Calculated properties

Within r²SCAN, Sr₃V₂O₈ in R-3m, rhombohedral is found to have a net moment of 0.0 μB/atom.

Nd₂CoPtO₆ in P2₁/c, monoclinic was studied in r²SCAN+U (remark: 4f moments left out), where its net moment equals 0.0 μB/atom.

Within r²SCAN, CuAlSeS in I2₁2₁2₁, orthorhombic is found to have a net moment of 0.0 μB/atom.

Within r²SCAN+rVV10, rhodplumsite (Rh₃Pb₂S₂) is found to have a net moment of 0.0 μB/atom.

Within r²SCAN, HoPtAl in Pnma, orthorhombic (remark: 4f moments left out) is found to have a net moment of 0.0 μB/atom.

Ba₂YInTe₅ in Cmc2₁, orthorhombic was studied in r²SCAN, where its net moment equals 0.0 μB/atom.

Ba4Pt3O9 in P1 was studied in r²SCAN, where its net moment equals 0.0 μB/atom.

CsAlO₂ in Fd-3m, cubic was studied in r²SCAN, where its net moment equals 0.0 μB/atom.

K₈As₂Te in Immm, orthorhombic was studied in r²SCAN+rVV10, where its net moment equals 0.0 μB/atom.

K₂BeO₂ in P2₁/c, monoclinic was studied in r²SCAN, where its net moment equals 0.0 μB/atom.

Within r²SCAN+rVV10, Cd₂ZnS₃ in Cc, monoclinic is found to have a net moment of 0.0 μB/atom.

Mg₂ZnO₃ in P-3m1, trigonal was studied in r²SCAN+rVV10, where its net moment equals 0.0 μB/atom.

Within r²SCAN, Cu₂MoO₅ in C2/m, monoclinic is found to have a net moment of 0.0 μB/atom.

Within GGA-PBEsol, LaPdSn in Pnma, orthorhombic is found to have a net moment of 0.0 μB/atom.

Tl₃TaSe₄ in I-43m, cubic was studied in r²SCAN+rVV10, where its net moment equals 0.0 μB/atom.

Within r²SCAN+U+rVV10, MnMoTeO₆ in P2₁2₁2, orthorhombic is found to have a net moment of 0.0 μB/atom.

Cu₂HgSiTeS₃ in Cm, monoclinic was studied in r²SCAN+rVV10, where its net moment equals 0.0 μB/atom.

Within HSE, Li₃BN₂ in P4₂/mnm, tetragonal is found to have a net moment of 0.0 μB/atom.

PrSn₂ in Cmmm, orthorhombic was studied in r²SCAN (remark: 4f moments left out), where its net moment equals 0.0 μB/atom.

Within HSE, Y₅CuS₄ in I4/m, tetragonal is found to have a net moment of 0.0 μB/atom.

Within r²SCAN+U, K₂Fe₄O₇ in P-31m, trigonal is found to have a net moment of 0.0 μB/atom.

SrZn₂N₂ in P-3m1, trigonal was studied in HSE, where its net moment equals 0.0 μB/atom.

Within r²SCAN, Ca₄NiO₆ in R-3c, rhombohedral is found to have a net moment of 0.0 μB/atom.

CuZn2AlTe4 in I-42m was studied in HSE, where its net moment equals 0.0 μB/atom.